crystal & space group & system & functional & r²SCAN intraband plasma frequency with spin-orbit coupling correction, if any [eV] \\
\hline
RhIr2Sn3 & Amm2, no. 38 & spin-orbit: if heavy & the bands' velocities (r²SCAN, with PBEsol's spin-orbit correction) & 5.34 \\
TaB (tantalum monoboride) & I41/amd, no. 141 & spin-orbit: if heavy & the bands' velocities (r²SCAN, with PBEsol's spin-orbit correction) & 4.09 \\
CsZn2Bi2 & I4/mmm & spin-orbit: if heavy & the bands' velocities (r²SCAN, with PBEsol's spin-orbit correction) & 3.31 \\
K5Li2Sr2Te3 & P-3m1, no. 164 & spin-orbit: if heavy & the bands' velocities (r²SCAN, with PBEsol's spin-orbit correction) & 2.45 \\
La2SbTe & R-3m, no. 166 & spin-orbit: if heavy & the bands' velocities (r²SCAN, with PBEsol's spin-orbit correction) & 3.93 \\
rocksalt hafnium mononitride & - & spin-orbit: if heavy & the bands' velocities (r²SCAN, with PBEsol's spin-orbit correction) & 9.17 \\
MoOs3Si4 & R3, no. 146 & spin-orbit: if heavy & the bands' velocities (r²SCAN, with PBEsol's spin-orbit correction) & 2.56 \\
cubic rhenium trioxide & - & - & the bands' velocities (r²SCAN, with PBEsol's spin-orbit correction) & 5.70 \\